First-principles data

Task: estimate the DFT (r2SCAN) result for AuIn2SbTe2 (I-4m2).
Answer: volume 34.1 Å³ per atom

Task: estimate the DFT (r2SCAN) result for wurtzite-kesterite Ag2ZnSiS4 (ε_biax = +3% in the (010) plane, all other strains zero) (remark: without LO-TO splitting).
Answer: highest zone-center phonon 494 cm⁻¹